Task: estimate the DFT-PBEsol result for orthorhombic Ca5SrZn6 [Cmmm].
Answer: DOS near E_F (about ±0.4 eV) 0.663 states/eV per atom

Q: What does SCAN give for cubic AgFe5Ge2 [Pn-3m] (two widely spaced dopants)?
A: The DOS near E_F (about ±0.4 eV) is 0.692 states/eV per atom, the near-E_F spin polarization is -49.22 %, the total spin moment m_s of the cell is 25.98 μ_B and the highest spin magnetic moment among all atomic sites is 2.789 μ_B.

Task: estimate the DFT-r2SCAN result for tetragonal HfMoO4 [I41/amd].
Answer: heat of formation -2.82 eV per atom

Task: estimate the DFT-PBEsol result for orthorhombic GeMgSr [Pnma].
Answer: atomic volume 25.1 Å³ per atom

Q: What does DFT-HSE06 give for Co incorporated on the Ir sublattice (site 2 of 3) in trigonal Ir2NiSc3 [P-3m1] (sublattice concentration 1/12)?
A: The energy of substitution is 2.03 eV.

Task: estimate the DFT (LDA) result for the (110) facet of tetragonal FePtSb2Ti2 [I-42d] (t_film = 6.4 Å).
Answer: conduction band minimum below the vacuum level 4.25 eV

Task: estimate the r2SCAN+rVV10 result for rhombohedral NSr3Zn [R-3m].
Answer: DOS near E_F (about ±0.4 eV) 0.707 states/eV per atom

Task: estimate the DFT-HSE06 result for Al incorporated on the Zn sublattice in tetragonal MgPd9Zn2 [P4/mmm] (sublattice concentration 1/8) (remark: doubtful: it includes the strain energy of another functional's geometry).
Answer: energy of substitution -1.31 eV

Task: estimate the r2SCAN+SOC result for S incorporated on the Se sublattice (next to 3 Y) in monoclinic La3Se6Y2 [C2/m] (sublattice concentration 1/18).
Answer: DOS near E_F (about ±0.4 eV) 0.328 states/eV per atom

Q: What does DFT-r2SCAN give for a neutral Hf-site vacancy in tetragonal C3HfTi2 [I4/mmm] (supercell of 30 atoms)?
A: The DOS near E_F (about ±0.4 eV) is 0.238 states/eV per atom.

Task: estimate the HLE16 result for the (010) surface of Cd4HgSeTe4 [Cm] (6.8 Å film).
Answer: calculated bandgap energy 2.04 eV

Q: What does r2SCAN+rVV10 give for cubic SiSn [I213]?
A: The DOS near E_F (about ±0.2 eV) is 0.350 states/eV per atom.

Q: What does DFT-r2SCAN give for monoclinic Ge2SeTe [Cm]?
A: The calculated widest gap in the density of states around E_F is 0.554 eV and the calculated occupied-unoccupied gap is 0.554 eV.

Task: estimate the r2SCAN+SOC result for In incorporated on the Ga sublattice in tetragonal GaMgPt5 [P4/mmm] (sublattice concentration 1/4).
Answer: DOS near E_F (about ±0.4 eV) 0.726 states/eV per atom

Task: estimate the DFT-PBEsol result for Ba incorporated on the Sr sublattice in tetragonal Au3SnSr2Zn4 [P-4m2] (with 25% barium).
Answer: DOS near E_F (about ±0.4 eV) 0.457 states/eV per atom

Task: estimate the HISS result for a neutral C vacancy in Zr2C [P-3m1] (27-atom cell).
Answer: DOS near E_F (about ±0.4 eV) 0.562 states/eV per atom

Task: estimate the r2SCAN+D3(BJ) result for Se incorporated on the S sublattice (site 1 of 8) in monoclinic MoS8TaW2 [Cm] (sublattice concentration 1/32).
Answer: energy of substitution 0.48 eV

Task: estimate the DFT-HSE06 result for a neutral In vacancy (11-fold site) in MgNiIn5 [P4/mmm] (28-atom cell, from the pure elements) (remark: doubtful: it includes the strain energy of another functional's geometry).
Answer: formation energy E_f 0.22 eV

Q: What does DFT (LDA) give for In incorporated on the Ga sublattice (4-fold site) in orthorhombic Ag4Ca2Ga3Zn [C222] (sublattice concentration 1/9)?
A: The DOS near E_F (about ±0.4 eV) is 0.469 states/eV per atom.

Q: What does DFT-HSE06 give for a neutral Pd interstitial in Rb2PdSe2 [Immm] (35-atom cell, from the pure elements) (remark: doubtful: it includes the strain energy of another functional's geometry)?
A: The formation energy E_f is 1.06 eV.

Q: What does SCAN give for the (100) surface of GaBiO4 [Cmmm] (9.9 Å film)?
A: The work function is 7.30 eV.

Task: estimate the DFT-PBEsol result for Ge incorporated on the Co sublattice in Heusler AlCo2Ta (sublattice concentration 1/16).
Answer: unit cell dimension a 5.916 Å, average nearest-neighbor distance at the 8-coordinate dopant site 2.632 Å and ΔV_atom/V_atom 1.429 %

Q: What does DD-r2SCANH give for Si incorporated on the P sublattice in rhombohedral Fr4P2Zn [R-3m] (sublattice concentration 1/8) (remark: doubtful)?
A: The calculated widest gap in the density of states around E_F is 1.094 eV and the calculated occupied-unoccupied gap is 1.094 eV.

Q: What does DFT-PBEsol give for Bi incorporated on the Si sublattice in monoclinic Ca2Li4MgN6Si2 [C2/m] (sublattice concentration 1/4)?
A: The energy of substitution is 7.49 eV.